We ran rev-vdW-DF2 on the transfer of one oxygen atom from adsorbed MoOCl to the Mo/N-terminated β-Mo2N(001) surface to leave adsorbed MoCl and found that its Mo-O distance in the transition state (breaking bond) is 2.82 Å, its magnitude of the transition state's imaginary frequency (rigid slab) is 60 cm-1, its net Bader charge on the adsorbate in the transition state is -1.08 e and its zero-point correction to the forward barrier is -0.03 eV.

When the step in which adsorbed MoO(OH) and adsorbed H react to give adsorbed MoO and adsorbed H2O on Mo(111) is calculated with rev-vdW-DF2 (remark: the saddle is only one stage's, and another may be higher; DFT didn't follow the whole path), the Mo-O distance in the transition state (breaking bond) is 2.23 Å, the O-H distance in the transition state (forming bond) is 1.22 Å, the magnitude of the transition state's imaginary frequency (rigid slab) is 1310 cm-1, the net Bader charge on the adsorbate in the transition state is -0.96 e and the zero-point correction to the forward barrier is -0.08 eV.

We ran rev-vdW-DF2 on the dissociation of adsorbed Mo(OH)Cl4 into adsorbed MoCl4 and OH on Si-terminated hexagonal MoSi2(10-11) (remark: the surface itself rearranges) and found that its Mo-O distance in the transition state (breaking bond) is 2.92 Å, its magnitude of the transition state's imaginary frequency (rigid slab) is 199 cm-1, its net Bader charge on the adsorbate in the transition state is -1.91 e and its zero-point correction to the forward barrier is -0.05 eV.